We ran vdW-DF-cx on trigonal Se5 Te1 Zr3 in P3m1 and found that its DOS within ~0.2 eV of E_F is 0.178 states/eV per atom.
When orthorhombic Al1 Ca3 In2 in Cmmm is calculated with rev-vdW-DF2, the DOS within ~0.2 eV of E_F is 0.433 states/eV per atom.
When tetragonal Pd1 Sb3 Zr2 in P-4m2 (ε_biax = +3% in the (001) plane, all other strains zero) is calculated with LDA+SOC, the DOS within ~0.2 eV of E_F is 0.565 states/eV per atom.
We ran DFT (PBEsol) on hexagonal Mo1 N2 Zn1 in P63mc (+1% (10-10) biaxial strain) and found that its DOS within ~0.2 eV of E_F is 0.042 states/eV per atom, its strain energy per atom is 3.744 meV per atom and its mean in-plane normal stress in the tension-positive convention is 5.649 GPa.
When cubic Al1 Pt2 V1 in Fm-3m is calculated with DFT (PBEsol), the DOS within ~0.2 eV of E_F is 1.175 states/eV per atom, the average band velocity magnitude at E_F is 2.587 10⁵ m/s, the near-E_F spin polarization is 46.03 % and the highest spin magnetic moment among all atomic sites is 1.481 μB.
When trigonal C2 Mo1 Si1 in P3m1 is calculated with r2SCAN meta-GGA, the DOS within ~0.2 eV of E_F is 0.414 states/eV per atom.
We ran r2SCAN+rVV10 on D022 VNi3 and found that its DOS within ~0.2 eV of E_F is 0.610 states/eV per atom and its average band velocity magnitude at E_F is 2.932 10⁵ m/s.
When cubic Al1 Ir1 Rh1 Zn1 in F-43m is calculated with HSEsol+SOC, the DOS within ~0.2 eV of E_F is 0.189 states/eV per atom, the average band velocity magnitude at E_F is 11.55 10⁵ m/s, the VRH shear modulus G is 124.7 GPa, the Young's modulus (Voigt–Reuss–Hill average) is 318.6 GPa, the C11 is 384.4 GPa and the C12 is 165.7 GPa.
When tetragonal Cd4 Pb1 S5 in I4/mmm is calculated with MS1, the DOS within ~0.2 eV of E_F is 0.056 states/eV per atom.
When Cu2In in I4/mmm is calculated with DFT-LDA, the DOS within ~0.2 eV of E_F is 0.241 states/eV per atom and the average band velocity magnitude at E_F is 11.67 10⁵ m/s.
When CoNiCuAl2 in P3m1 (+1.5% shear strain between [0001] and [1-100]) is calculated with r2SCAN meta-GGA, the DOS within ~0.2 eV of E_F is 0.541 states/eV per atom, the strain energy per atom is 0.466 meV per atom and the shearing stress (τ) is 0.770 GPa.
We ran DFT-LDA on SrYIr4 in F-43m and found that its DOS within ~0.2 eV of E_F is 0.936 states/eV per atom.
We ran rev-vdW-DF2 on Ti4RhAg in P4/mmm and found that its DOS within ~0.2 eV of E_F is 0.604 states/eV per atom.
We ran r2SCAN+rVV10 on orthorhombic Ir1 Mg3 Rh2 in Cmmm and found that its DOS within ~0.2 eV of E_F is 0.626 states/eV per atom.
When tetragonal Li3 Te2 in P4mm is calculated with DFT (PBEsol), the DOS within ~0.2 eV of E_F is 0.373 states/eV per atom, the Drude plasma energy ħω_p averaged over directions is 3.929 eV, the free-carrier plasma energy in the ab plane is 4.793 eV, the free-carrier plasma energy in the c direction is 0.610 eV, the product of resistivity and electron mean free path, averaged over directions is 20.40 10⁻¹⁶ Ω m² and the basal-plane ρλ is 13.74 10⁻¹⁶ Ω m².
We ran r2SCAN meta-GGA on tetragonal Mo1 Ta2 in P4/nmm and found that its DOS within ~0.2 eV of E_F is 0.838 states/eV per atom.
When Ta5Nb in Cmmm is calculated with r2SCAN+SOC, the DOS within ~0.2 eV of E_F is 1.318 states/eV per atom.
When monoclinic Mo1 Ta3 in P2/m is calculated with AM05, the DOS within ~0.2 eV of E_F is 1.039 states/eV per atom and the average band velocity magnitude at E_F is 4.561 10⁵ m/s.
We ran HSE06 hybrid DFT on cubic Hf1 Ir1 Mg1 Rh1 in F-43m and found that its DOS within ~0.2 eV of E_F is 0.081 states/eV per atom, its VRH shear modulus G is 92.45 GPa, its Young's modulus (Voigt–Reuss–Hill average) is 238.3 GPa, its C11 is 292.1 GPa, its C12 is 136.0 GPa and its C44 is 103.5 GPa.
We ran optB88-vdW on cubic Mn1 Rh1 Te1 in F-43m and found that its DOS within ~0.2 eV of E_F is 0.494 states/eV per atom, its average band velocity magnitude at E_F is 4.402 10⁵ m/s, its near-E_F spin polarization is 81.40 % and its highest spin magnetic moment among all atomic sites is 4.024 μB.
We ran HSE06 hybrid DFT on orthorhombic Al2 Cu1 Ir1 W2 in F222 and found that its DOS within ~0.2 eV of E_F is 0.280 states/eV per atom.
We ran HSE06 hybrid DFT on tetragonal Au4 In1 La1 Zn1 in I-4m2 and found that its DOS within ~0.2 eV of E_F is 0.355 states/eV per atom, its VRH shear modulus G is 32.29 GPa, its Young's modulus (Voigt–Reuss–Hill average) is 87.71 GPa, its C11 is 159.1 GPa, its C12 is 93.88 GPa and its C13 is 61.30 GPa.
When MgYCu2Si2 in P-3m1 (on the lattice of MgYPt2Si2) is calculated with r2SCAN meta-GGA, the DOS within ~0.2 eV of E_F is 0.341 states/eV per atom, the Drude plasma energy ħω_p averaged over directions is 4.790 eV, the free-carrier plasma energy in the ab plane is 4.468 eV, the free-carrier plasma energy in the c direction is 5.377 eV, the product of resistivity and electron mean free path, averaged over directions is 14.87 10⁻¹⁶ Ω m² and the basal-plane ρλ is 17.20 10⁻¹⁶ Ω m².
When Rb3AgTe in P63/m is calculated with DFT (PBEsol) (remark: doubtful), the DOS within ~0.2 eV of E_F is 0.431 states/eV per atom.
We ran OFR2 on orthorhombic Al1 As3 Ga3 N1 in Pmm2 and found that its DOS within ~0.2 eV of E_F is 0.032 states/eV per atom.
We ran r2SCAN meta-GGA on HfAu2Mg in P4/mmm and found that its DOS within ~0.2 eV of E_F is 0.654 states/eV per atom, its average band velocity magnitude at E_F is 5.304 10⁵ m/s, its Drude plasma energy ħω_p averaged over directions is 6.180 eV, its free-carrier plasma energy in the ab plane is 6.345 eV, its free-carrier plasma energy in the c direction is 5.837 eV and its product of resistivity and electron mean free path, averaged over directions is 9.561 10⁻¹⁶ Ω m².
We ran r2SCAN meta-GGA on Cu2CdVS2Se2 in Fmm2 and found that its DOS within ~0.2 eV of E_F is 0.346 states/eV per atom, its near-E_F spin polarization is 98.95 % and its highest spin magnetic moment among all atomic sites is 1.310 μB.
When cubic Co3 Si1 in Pm-3m is calculated with AM05, the DOS within ~0.2 eV of E_F is 1.417 states/eV per atom, the average band velocity magnitude at E_F is 1.936 10⁵ m/s, the near-E_F spin polarization is -29.37 % and the highest spin magnetic moment among all atomic sites is 0.347 μB.
We ran DFT (PBEsol) on Y3PtAl3Si2 in P-62m and found that its DOS within ~0.2 eV of E_F is 0.393 states/eV per atom, its VRH shear modulus G is 71.04 GPa, its Young's modulus (Voigt–Reuss–Hill average) is 174.5 GPa, its C11 is 174.0 GPa, its C12 is 67.78 GPa and its C13 is 69.23 GPa.
When orthorhombic yttrium monocarbide (YC) in Cmcm (lattice fixed to that of YB) is calculated with HSE06 hybrid DFT, the DOS within ~0.2 eV of E_F is 0.427 states/eV per atom and the average band velocity magnitude at E_F is 5.200 10⁵ m/s.
When trigonal Mo4 Nb1 Ru1 in P3m1 is calculated with optB86b-vdW, the DOS within ~0.2 eV of E_F is 0.809 states/eV per atom.
We ran rev-vdW-DF2 on In3AlSe6 in R3 (-1.5% biaxial strain in the (0001) plane) and found that its DOS within ~0.2 eV of E_F is 0.111 states/eV per atom.